Calculated properties

With DFT-HSE06, we obtain for interstitial Rh in 4H-SiC (P63mc) (4H polytype, charge 0, spin 1/2, about C1 symmetry, nucleus: Rh with 4 C at 1.96 to 2.21 Å and 6 Si at 2.14 to 2.57 Å, part of the defect, 1.96 Å from the atom with the most spin) (remark: transition-metal guests' couplings missed their lab check; the orbital term is left out, and may be large) an isotropic ¹⁰³Rh hyperfine coupling a of 22.9 MHz and an axial ¹⁰³Rh hyperfine coupling b (A∥ = a + 2b) of 9.84 MHz.